Calculated properties

1. HfPt7 [No. 139], (100) facet, 3.9 Å slab: r2SCAN mean nearest-neighbour distance 2.691 Å, geometric slab thickness excluding atomic radii 1.984 Å, minimum interatomic distance 2.678 Å
2. MgCuAs [No. 186], (11-20) facet, 4.1 Å slab: PBEsol mean nearest-neighbour distance 2.482 Å, geometric slab thickness excluding atomic radii 2.218 Å, minimum interatomic distance 2.470 Å
3. HfFeB4 [Cmmm], (010) surface, 9.0 Å film: r2SCAN mean nearest-neighbour distance 1.914 Å, geometric slab thickness excluding atomic radii 7.731 Å, minimum interatomic distance 1.708 Å
4. Rh2Pd [No. 164], (0001) facet, 19.8 Å slab: r2SCAN mean nearest-neighbour distance 2.681 Å, geometric slab thickness excluding atomic radii 17.64 Å, minimum interatomic distance 2.649 Å
5. Ag5Sn, film with its surfaces parallel to the (010) planes, approximately 9 Å thick, {110} in cubic notation, with copper replacing the outermost silver: PBEsol mean nearest-neighbour distance 2.587 Å, thickness excluding van der Waals radii 6.396 Å, nearest-neighbour distance from a substitution site to the rest of the slab 2.555 Å
6. PdNi4Cu4 [No. 139], (100) facet, 7.6 Å slab: r2SCAN mean nearest-neighbour distance 2.409 Å, geometric slab thickness excluding atomic radii 6.191 Å, minimum interatomic distance 2.281 Å
7. MnPd10 [No. 12], (100) facet, 13.4 Å slab: r2SCAN mean nearest-neighbour distance 2.699 Å, geometric slab thickness excluding atomic radii 12.65 Å, minimum interatomic distance 2.661 Å
8. LaYBi [No. 129], (100) facet, 6.9 Å slab: r2SCAN mean nearest-neighbour distance 3.276 Å, geometric slab thickness excluding atomic radii 5.038 Å, minimum interatomic distance 3.203 Å
9. Pb4SnSSe4 [No. 87], (100) facet, 4.8 Å slab: r2SCAN mean nearest-neighbour distance 2.830 Å, geometric slab thickness excluding atomic radii 3.818 Å, minimum interatomic distance 2.774 Å
10. Ti2Ga3 [P4/m], (100) surface, 9.3 Å film: r2SCAN mean nearest-neighbour distance 2.662 Å, geometric slab thickness excluding atomic radii 8.460 Å, minimum interatomic distance 2.565 Å
11. ZrFeNiSi2 [I-4m2], (100) surface, 5.6 Å film: PBEsol mean nearest-neighbour distance 2.327 Å, geometric slab thickness excluding atomic radii 4.079 Å, minimum interatomic distance 2.185 Å
12. Mg3Y3IrZn2 [No. 189], (10-10) facet, 18.5 Å slab: r2SCAN mean nearest-neighbour distance 2.806 Å, geometric slab thickness excluding atomic radii 17.30 Å, minimum interatomic distance 2.686 Å
13. In2Al2BAs5 [No. 160], (11-20) facet, 6.0 Å slab: r2SCAN mean nearest-neighbour distance 2.358 Å, geometric slab thickness excluding atomic radii 4.986 Å, minimum interatomic distance 1.733 Å
14. Mg6RhBi2 [No. 189], (10-10) facet, 14.0 Å slab: r2SCAN mean nearest-neighbour distance 2.784 Å, geometric slab thickness excluding atomic radii 11.86 Å, minimum interatomic distance 2.606 Å
15. TiNbO4 [I41md], (110) surface, 9.4 Å film: r2SCAN mean nearest-neighbour distance 1.891 Å, geometric slab thickness excluding atomic radii 9.044 Å, minimum interatomic distance 1.808 Å
16. Y6Rh5Ga [Immm], (001) surface, 14.5 Å film: r2SCAN mean nearest-neighbour distance 2.879 Å, geometric slab thickness excluding atomic radii 12.42 Å, minimum interatomic distance 2.751 Å
17. InSb3Se6 [No. 11], (010) facet, 8.2 Å slab: PBEsol mean nearest-neighbour distance 2.576 Å, geometric slab thickness excluding atomic radii 7.787 Å, minimum interatomic distance 2.453 Å
18. Y2PtAl [No. 123], (110) facet, 7.5 Å slab: r2SCAN mean nearest-neighbour distance 2.982 Å, geometric slab thickness excluding atomic radii 5.223 Å, minimum interatomic distance 2.820 Å
19. Pd2Ni [No. 139], (001) facet, 5.4 Å slab: PBEsol mean nearest-neighbour distance 2.548 Å, geometric slab thickness excluding atomic radii 3.365 Å, minimum interatomic distance 2.548 Å
20. Ca3N2 [No. 12], (100) facet, 12.1 Å slab: HSE06 mean nearest-neighbour distance 2.377 Å, geometric slab thickness excluding atomic radii 11.10 Å, minimum interatomic distance 2.305 Å
21. SrCuRhSb2 [P4/nmm], (100) surface, 4.5 Å film: r2SCAN mean nearest-neighbour distance 2.679 Å, geometric slab thickness excluding atomic radii 3.374 Å, minimum interatomic distance 2.564 Å
22. MgZrPtPd [No. 216], (110) facet, 9.2 Å slab: r2SCAN mean nearest-neighbour distance 2.722 Å, geometric slab thickness excluding atomic radii 7.139 Å, minimum interatomic distance 2.650 Å
23. HfCoAl2 [No. 63], (001) facet, 9.9 Å slab: r2SCAN mean nearest-neighbour distance 2.459 Å, geometric slab thickness excluding atomic radii 9.060 Å, minimum interatomic distance 2.384 Å
24. CaCu2Si [No. 166], (10-10) facet, 3.5 Å slab: r2SCAN mean nearest-neighbour distance 2.411 Å, geometric slab thickness excluding atomic radii 3.910 Å, minimum interatomic distance 2.184 Å